Simulation summary

crystal & symmetry & case & theory & remark & result \\
\hline
O₉Si₄Sn & C2, monoclinic & - & r2SCAN+rVV10 & doubtful & harmonic mean of the directional hole effective masses 2.787 m₀ \\
Pt3Si & C2/m & +1.5% biaxial strain in the (001) plane & r2SCAN+SOC & - & DOS near EF (about ±0.2 eV) 0.191 states/eV per atom \\